MACE-MPA-0 (machine-learned potential) gives Ba₂AuAlO₄ in P4/mmm (remark: without LO-TO splitting) a highest-frequency Γ mode without LO–TO splitting of 568 cm-1.